First-principles data

Within transition-state theory on RPBE with PBEsol's prefactor, a single Cu adatom at a B-type step on Cu(111) with W in every other edge site (remark: the same calculation in r2SCAN+rVV10 missed its lab check on barriers; the added element's arrangement is assumed; the prefactor is assumed, and may be tenfold off; only a scale, as the barrier is under 3 kT) is found to have a kex,down per path (T = 25 °C) of 2.3e+11 s⁻¹, a kex,down per path (T = 100 °C) of 3.6e+11 s⁻¹, a kex,down per path (T = 250 °C) of 5.8e+11 s⁻¹ and a kex,down per path (T = 400 °C) of 7.7e+11 s⁻¹. Within transition-state theory on PBEsol, a single Rh adatom at a B step (with a triangular microfacet), with Zn in every second site of its edge, of Rh(111) (remark: the same calculation in r2SCAN+rVV10 missed its lab check on barriers; the adatom is metastable, as it's lower once it enters or rearranges the surface; the added element's arrangement is assumed; the prefactor is assumed, and may be tenfold off) is found to have a kex,down per path (T = 25 °C) of 1.6e+06 s⁻¹, a kex,down per path (T = 100 °C) of 2.8e+07 s⁻¹, a kex,down per path (T = 250 °C) of 7e+08 s⁻¹ and a kex,down per path (T = 400 °C) of 4.2e+09 s⁻¹.